| compound | space group | method | result |
|---|---|---|---|
| monoclinic AgBiVO5 | C2/c, monoclinic | DFT (r2SCAN) | interband ε2 (0.5 eV) 4.5; interband ε2 (0.75 eV) 2.5; interband ε2 (1 eV) 2.8; interband ε2 (1.25 eV) 1.4; interband ε2 (1.5 eV) 1.3; interband ε2 (2 eV) 0.94 |
| monoclinic RbAgCoBr5 | C2/c, monoclinic | r²SCAN+U+rVV10 | magnetic moment 0.00 μB per atom |
| orthorhombic ZrTi2Mn | Immm, orthorhombic | DFT (r2SCAN) | absorption of a small sphere in water (400 to 700 nm) 10 μm²/μm³; absorption of a small sphere in water (700 to 1350 nm) 3.7 μm²/μm³ |
| trigonal WMo3Se4S4 | P3m1, trigonal | r²SCAN+rVV10 | gap slope with pressure -22.4 meV/GPa; theoretical gap slope with log volume 0.89 eV; theoretical least direct gap slope with log volume -1.84 eV; hydrostatic bulk modulus 39.9 GPa |
| ScTiZn2 | Fm-3m | DFT (r2SCAN) | plasma frequency 3.17 eV; rms Fermi velocity 3.86 ×10⁵ m/s; resistivity times mean free path 20.1 ×10⁻¹⁶ Ω m² |
| YCu3Te3 | R-3 | DFT (r2SCAN) | electron density of states mass 2.1 m_e; effective density of conduction states at 300 K 7.7e+19 per cm³; distance to the next conduction band 0.14 eV; hole mass 0.39 m_e; hole density of states mass 0.74 m_e; effective density of valence states at 300 K 1.6e+19 per cm³ |
| tetragonal Y2PdAl | P4/mmm, tetragonal | DFT (r2SCAN) | states at the Fermi level per eV per atom of its element (Y 4d) 0.55; states at the Fermi level per eV per atom of its element (Pd 4d) 0.20; states at the Fermi level per eV per atom of its element (Al 3p) 0.41 |
| orthorhombic Ni3Zn5 | Cmmm, orthorhombic | DFT (r2SCAN) | permittivity at 633 nm (ε1) -4.8; permittivity at 633 nm (ε2) 11 |